Computed values

K$_3$MoF$_6$ [Fm-3m]; PBE; maximum spin magnetic moment on a single atom 2.454 Bohr magnetons
PdNi [Pm-3m]; MEAM (force field) (remark: without LO-TO splitting); highest Γ-point phonon frequency 274 cm-1
CsCl-type HfPt; r2SCAN; near-Fermi-level density of states (DOS, window half-width ≈ 0.2 eV) 0.729 states/eV per atom; mean magnitude of the group velocity on the Fermi surface 6.589 10⁵ m/s; modulus of rigidity (Hill average) 36.30 GPa; VRH-averaged elastic modulus E 102.6 GPa; elastic constant C$_{11}$ 227.3 GPa; elastic constant C$_{12}$ 180.9 GPa
Ca$_3$VO$_4$ [Pm-3m]; LDA+U; hole effective mass (harmonic mean over directions) 2.940 m₀; maximum spin magnetic moment on a single atom 2.720 Bohr magnetons
RuCuAl [P3m1], pressurized to 9 GPa; r2SCAN; average volume per atom 12.7 Å3/atom
BaMnAsBi [I-4m2], using the BaMnSbBi cell parameters; HSE06 (remark: doubtful: the step to a band edge, which was taken from another method's bands, may not hold here); calculated E$_g$ 0.59 eV
Y$_3$Si$_6$N$_{11}$ [P4bm], pressurized to 3 GPa; MACE-MPA-0+D3(BJ) (machine-learned potential); average volume per atom 11.5 Å3/atom
GaCN$_2$ [P6$_3$/mmc]; PET-OMAD-S (machine-learned potential); average volume per atom 10.9 Å3/atom